First-principles data

Task: estimate the HSE06 on r2SCAN+rVV10 geometries result for an antiparallel bilayer of GaS in AbbA CbbC stacking (sites lettered from the bottom, anions in capitals) (remark: not checked against measurements).
Answer: calculated band gap Eg 2.9 eV